First-principles data

amorphous form of InGaZnO₄, O vacancy holding one H (charge 0; as H on metal; the missing O was bonded to 1 In and 3 Zn; nearest metals In at 1.6 Å, Zn at 2.2 Å, Zn at 2.3 Å, Zn at 3.0 Å and In at 3.2 Å)
functional: HSE
remark: not checked against measurements; a learned potential made the glass; it may ionize in a larger cell
energy with respect to the mean of the two adjacent charge states (positive means this state is never stable): 0.76 eV

amorphous form of Ga₂O₃, O vacancy holding one H (charge 0; as H on metal; the missing O was bonded to 2 Ga; nearest metals Ga at 1.2 Å, Ga at 2.2 Å, Ga at 3.2 Å, Ga at 3.5 Å and Ga at 3.5 Å)
functional: HSE
remark: not checked against measurements; a learned potential made the glass
energy with respect to the mean of the two adjacent charge states (positive means this state is never stable): 1.85 eV